Simulation summary

LiGaS2 (space group P-4m2) by DFT (r2SCAN) -> ΔE$_{f}$ -1.2 eV/atom
ilmenite-type AgBiO$_{3}$ by r2SCAN+rVV10 -> ΔE$_{f}$ -0.7 eV/atom